With DFT-PBEsol, we obtain for the band of the C-N stretch of N bonded to C and Mo (mixed with the Mo-N stretch of N bonded to C and Mo; the higher in wavenumber of 2 such; one mode per cell) at the reacting site after the step O-H* + Mo(NtBu)2(NMe2)2 → O-Mo(NtBu)2(NMe2)* + HNMe2 on hydroxylated (101) face of α-cristobalite SiO2 with 4.9 OH nm⁻² present as single silanols (lateral cell size 1.6 nm²) (remark: not checked against measurements; the product may have lower forms) an absolute IR intensity A per cell (E-field perpendicular to the surface) of 19 km/mol.